Si2H6 adsorbed on Si-terminated TaSi2(10-12) precovered with 7.9 CH3 per nm², 1.53 nm² cell | RPBE//rev-vdW-DF2 (remark: the same calculation in rev-vdW-DF2 missed its lab check on clean surfaces; the surface itself rearranges; an adsorbed state may be short-lived; it may split as it lands; the layer has a lower arrangement that the search missed) | adsorption energy (negative if bound): 0.22 eV
hexagonal GaN, B at the N position (B_{N}), q = +4, B displaced from the lattice site on relaxation, similar to a vacancy–interstitial complex | r²SCAN + T-matrix (remark: not checked against measurements; the defect's scattering is probably a little low; a charged defect's resonance can depend on the cell's size; rough, as a distortion around the defect is nearly unstable) | lowest resonant phonon-scattering frequency (sharp or broad, from the scattering phase shifts): 2.1 THz
cubic ordered Ga0.25Al0.75P [No. 215], Co at the Al position (Co_{Al}), alloy with ordered site occupancies | DD-RSH-CAM (remark: this charge state isn't settled) | distance from the Co atom to its nearest neighbour, P (charge +1): 2.40 Å | displacement of the Co atom from the lattice site (charge +1): 0.00 Å | distance from the Co atom to its nearest neighbour, P (charge 0): 2.40 Å | displacement of the Co atom from the lattice site (charge 0): 0.01 Å | distance from the Co atom to its nearest neighbour, P (charge -1): 2.40 Å | displacement of the Co atom from the lattice site (charge -1): 0.00 Å
clean GaSb(110) surface, etch step *SbH + HF(g) → F (on 1 Ga) + *SbH-H (HF splitting its H-F bond; once the site has reacted with 1 HF), 1.58 nm² slab model | HSE06-D3(BJ)//r²SCAN+rVV10 (remark: its k-points omit Γ, so the gap may be too wide) | theoretical gap of the thin slab with its surface states (before the step): 1.66 eV | highest occupied level of the slab (before the step, relative to vacuum): -5.46 eV | lowest unoccupied level of the slab (before the step, relative to vacuum): -3.79 eV | theoretical gap of the thin slab with its surface states (at the transition state): 1.54 eV | theoretical gap of the thin slab with its surface states (with the products adsorbed): 1.53 eV
Al(CH3)2* + CuI* → Al(CH3)2I* + Cu* reaction on the θ phase of CuAl2, (101) surface, Al/Cu-terminated | harmonic transition-state theory on RPBE//rev-vdW-DF2 | log10 of the forward rate constant in s⁻¹ (200 °C, per site at unit coverages): 7.6 | log10 of the forward rate constant in s⁻¹ (300 °C, per site at unit coverages): 8.1 | log10 of the forward rate constant in s⁻¹ (400 °C, per site at unit coverages): 8.6
oxygen interstitial (O_i) in the vicinity of the Al2O3–4H-SiC(0001) interface, 0.4 Å into the amorphous Al2O3 from interface 2, the C face, (000-1), of 4H-SiC against Al2O3, bonded to 1 C + 2 Si at charge +2, bonded to 1 Al + 1 C at charge -2 | HSE06 hybrid DFT (remark: one site in one model; a metastable level; includes a wider rearrangement of the stack; involves a charge that breaks a bond of the interface's own; not converged with the cell's size; this method missed its lab check) | transition level above valence band of 4H-SiC (0/-1): 1.60 eV | transition level below conduction band of 4H-SiC (0/-1): 1.54 eV | transition level above valence band of amorphous Al2O3 (0/-1): 4.00 eV | transition level below conduction band of amorphous Al2O3 (0/-1): 1.44 eV | transition level above valence band of 4H-SiC (-1/-2): 0.49 eV | transition level below conduction band of 4H-SiC (-1/-2): 2.64 eV
amorphous In-Ga-Zn-O (In:Ga:Zn = 2:1:3), Zn atom (bonded to 4 O; 3.78 Å from the defect) at an O vacancy holding one H (charge +1; as H on metal; the missing O was bonded to 1 In and 2 Zn; nearest metals Zn at 1.8 Å, In at 2.0 Å, Zn at 2.6 Å, Zn at 3.4 Å and Zn at 3.4 Å) | LAK on r²SCAN geometries (remark: such values missed their lab check; a learned potential made the glass) | quadrupole coupling C_Q of ⁶⁷Zn: 26.2 MHz
amorphous Ga-Zn-O with Ga:Zn = 1:1, O atom (bonded to 2 Ga and 1 Zn; 2.68 Å from the defect) at an O vacancy (charge 0; the missing O was bonded to 3 Ga; nearest metals Ga at 1.5 Å, Ga at 1.9 Å, Ga at 2.1 Å, Zn at 3.2 Å and Zn at 3.6 Å) | HSE06 on r²SCAN geometries (remark: such values missed their lab check; a learned potential made the glass; includes a lasting rearrangement of the glass) | quadrupole coupling C_Q of ¹⁷O: 6.27 MHz